* K2TaNbO6 in No. 160: r2SCAN meta-GGA IR intensity of the strongest mode 4229 km/mol per formula unit, total integrated infrared absorption intensity per unit volume 147.20 km/mol per Å³, fraction of the total IR intensity in the strongest line 22 %, ω_max(Γ) without LO-TO splitting 914 1/cm